First-principles data

| Crystal | Symmetry | Case | Method | Remark | Surface energy [J/m2] |
|---|---|---|---|---|---|
| CuIn2Se3Cl | Cm | (010) surface, 10.2 Å film | LDA | doubtful: it includes the strain energy of another functional's geometry | 0.5 |
| NdRh2Ge2 | I4/mmm | (100) surface, 6.2 Å film | PBEsol | - | 1.7 |
| ordered Cs0.2Rb0.8F(010) surface | C2/m, #12 | 4.0-Å-thick slab | r2SCAN | - | 0.3 |
| thenardite-type Cd2SiO4(001) surface | - | 5.9-Å-thick slab | MS-B86bl | doubtful: it includes the strain energy of another functional's geometry | 0.6 |
| hexagonal TaSi2(11-20) surface | - | 10.3-Å-thick slab | PET-MAD-S 1.6 (machine-learned potential) | - | 2.3 |
| Y6P5As | C2/m | (010) surface, 6.0 Å film | HSE06 | doubtful: it includes the strain energy of another functional's geometry | 1.7 |
| La2RhAl4Ge2 | I4/mmm | (100) surface, 6.4 Å film | N12 | doubtful: it includes the strain energy of another functional's geometry | 1.3 |
| Ag2GeS3(010) surface | Cc, #9 | 18.1-Å-thick slab | PBEsol | - | 0.4 |
| Hf2B3 | Cmcm | (100) surface, 3.4 Å film | PET-MAD-S 1.6 (machine-learned potential) | - | 3.6 |
| TaWCo4 | P-3m1 | (10-10) surface, 4.0 Å film | EAM (force field) | - | 2.4 |
| SrTeO4(010) surface | P2/c, #13 | 12.1-Å-thick slab | PBEsol+D3(BJ) | doubtful: it includes the strain energy of another functional's geometry | 0.8 |
| CaCu2Ge(10-10) surface | P6_3/mmc, #194 | 10.7-Å-thick slab | HSEsol | doubtful: it includes the strain energy of another functional's geometry | 1.4 |